Compound  Space group  Case  Functional  Remark  Density of electronic states g(E) within roughly 0.4 eV on either side of the Fermi level [states/eV per atom]  Spin polarisation in the vicinity of the Fermi level [%]  Largest on-site spin moment [μB]
BaFe4O7  P63/m  +1.5% uniaxial strain along [1-100]  PBEsol  not the ground state  0.708  -57.10  3.385